Simulation summary

TlLi2Cl5 in I4mm, No. 107 by PET-OMAD-S (machine-learned potential) → formation enthalpy -1.20 eV/atom
IrCoRhV in Pmmm, No. 47, -1.6% equibiaxial strain in (001) by PBEsol → density of states within about 0.2 eV of the Fermi energy 0.617 states/eV per atom, average electron speed at the Fermi level 4.147 10⁵ m/s, strain energy per atom 11.37 meV/atom, mean in-plane stress σ∥ (positive = tensile) -9.217 GPa